First-principles data

the reaction Rh(C2H4)2(acac)(g) + 9/2 CH3OH(g) → Rh(s) + Hacac(g) + 9/2 HCHO(g) + 4 CH4(g) (Hacac: acetylacetone (enol), acac: acetylacetonate) was studied in r2SCAN+rVV10//rev-vdW-DF2 (remark: this method missed its lab check, putting depositions too far uphill), where its electronic reaction energy equals 0.87 eV, its reaction free energy with each gas at 1 bar (200 °C) equals -2.38 eV, its reaction free energy with each gas at 1 bar (300 °C) equals -2.92 eV and its reaction free energy with each gas at 1 bar (400 °C) equals -3.46 eV.
The recoil ejection of O from the surface of bare α-quartz SiO2(0001), closed by siloxane bridges (kick 50° from the outward normal at a random open azimuth to the O atom, which has 2 O-Si bonds to the surface and is outermost, 1.44 nm² cell at 0 K) was studied in r2SCAN molecular dynamics (remark: not checked against measurements), where its outward kinetic energy left to the O once it has escaped (estimated after a recoil of 12.07 eV) equals 0.36 eV and its outward kinetic energy left to the O once it has escaped (estimated after a recoil of 20.12 eV) equals 4.66 eV.
The reaction aniline → NHPh* + H* (by N-H scission) on amorphous Al2O3 with 7.2 F per nm² (1.11 nm² cell) was studied in optB88-vdW//r2SCAN+rVV10 (remark: r2SCAN+rVV10 missed its lab check on barriers; one patch of a glass that a learned potential made; the slab has a lower form), where its transition-state energy (relative to the separated reactants) equals -0.26 eV.
SiC (P63mc) (4H structure) was studied in DFT (r2SCAN), where its Bader charge of Si (on the site beside 4 C) equals 2.76 e and its Bader charge of C (on the site beside 4 Si) equals -2.76 e.
A substitutional Mg dopant (Mg_Si) in c-Si (charge -1, spin 1/2, about C3v symmetry, nucleus: Si with 3 Si at 2.32 to 2.34 Å and 1 Mg at 2.51 Å, 4.17 Å from the atom with the most spin, mean of 3 alike) was studied in r2SCAN on HSE06 geometries (remark: rough, as it's sensitive to the k-mesh; the isotropic part lacks core polarization), where its isotropic ²⁹Si hyperfine coupling a equals -12.2 MHz and its axial ²⁹Si hyperfine coupling b (A∥ = a + 2b) equals -3.95 MHz.
Within optB88-vdW//rev-vdW-DF2, the adsorption complex of cyclo[CH2CH2CH2CHCH] on the (011) plane of MnP-type RhSi terminated by Si atoms (b the shortest axis, c the longest) (remark: the same calculation in rev-vdW-DF2 missed its lab check on binding energies) is found to have a harmonic free energy of adsorption at 10 Pa (200 °C) of 0.23 eV, a harmonic free energy of adsorption at 10 Pa (300 °C) of 0.51 eV and a harmonic free energy of adsorption at 10 Pa (400 °C) of 0.79 eV.
Within rev-vdW-DF2, the surface reaction SiBr2Cl(a) → SiBr2(a) + Cl(a) on the Si termination of hexagonal MoSi2(10-11) (remark: not checked against measurements; the surface itself rearranges) is found to have a reaction energy (each species adsorbed separately) of -0.85 eV.
Within DFT-LDA, antipolar orthorhombic (Pbca) ZrO2 with Er on 6.25% of the cation sites and compensating vacancies on 1.56% of the O sites (stress-free, one quasi-random Zr30Er2O63 cell) (remark: not checked against measurements) is found to have a shortest edge of the pseudocubic cell of 5.001 Å, a middle edge of the pseudocubic cell of 5.057 Å and a longest edge of the pseudocubic cell of 5.219 Å.
Within HSE06-D3(BJ)//r2SCAN+rVV10, the ligand transfer F* + BCl3 → Cl* + BFCl2, which hands Cl to a top Al atom (originally bonded to 6 F; already with 2 Cl in place of as many F) on α-AlF3(01-12) at its sixfold site (1.92 nm² cell) (remark: r2SCAN+rVV10 missed its lab check on barriers; a higher saddle may lie on the way; the barrier may be largely the molecule's release from another site; the product has a lower form) is found to have an overall barrier (largest rise from any state to a later one, desorption included) of 3.04 eV.
Within hybrid DFT (HSE06), the complex formed by a Zr dopant on an Al site and a missing N atom (Zr_Al–v_N) in 2H-AlN (minimum-energy configuration at every charge state) (remark: not checked against measurements) is found to have a relaxation volume (charge +1, Fermi level at the valence band top) of 5.6 Å³, a relaxation volume (charge +1, Fermi level at the conduction band bottom) of 12.6 Å³, a slope of the formation energy with tensile biaxial strain in the (001) plane (charge +1, Fermi level at the valence band top) of -39 meV/%, a slope of the formation energy with tensile strain under uniaxial stress along [100] (charge +1, Fermi level at the valence band top, minimum over orientations) of -27 meV/% and a slope of the formation energy with tensile strain under uniaxial stress along [100] (charge +1, Fermi level at the valence band top, maximum over orientations) of 11 meV/%.
Within r2SCAN with semicore states, a Zn atom (bonded to 4 O at 1.90 to 2.05 Å) in low-density amorphous InGaZnO4 (5.53 g/cm³) (quenched sample no. 4, free of defects) (remark: such values missed their lab check; a learned potential made the glass) is found to have a quadrupole coupling C_Q of ⁶⁷Zn of 23.8 MHz.
electron-impact dissociative attachment of SbF2Br gas forming SbF2 and Br⁻ was studied in CCSD(T)//ωB97X-D3(BJ) (remark: not checked against measurements), where its thermochemical threshold energy at 0 K equals -0.25 eV.